DFT results

Compound	Space group	Functional	Theoretical smallest direct band-gap energy E<sub>g</sub>,dir [eV]	expt.
rubidium iodide	P6<sub>3</sub>/mmc	HSE	4.69	RbI (rock salt, Fm-3m): band gap = 6.3 eV (mostly low-temperature values)